crystal	symmetry	case	theory	result
PdPtGe	P3m1	(11-20) surface, 6.1 Å film	DFT (PBEsol)	near-Fermi-level density of states (DOS, window half-width ≈ 0.2 eV) 0.619 states/eV per atom
W3Cr2N5	P-6m2	neutral W vacancy (site 1 of 2), 40-atom cell	r2SCAN meta-GGA	near-Fermi-level density of states (DOS, window half-width ≈ 0.4 eV) 0.617 states/eV per atom